First-principles data

[PET-MAD-S 1.6 (machine-learned potential)] MgPb₄Se₄S in Immm, No. 71 (remark: doubtful: the cell and its end members may not have kept one structure): energy relative to the composition-weighted average of MgPb₄S₅ and MgPb₄Se₅ in their Immm forms = 0.175 meV atom⁻¹
[HSE06 hybrid DFT] MgPb4Se2S3 in Imm2 (remark: doubtful: it includes the strain energy of another functional's geometry): energy relative to the composition-weighted average of MgPb₄S₅ and MgPb₄Se₅ in their Immm forms = 6.702 meV atom⁻¹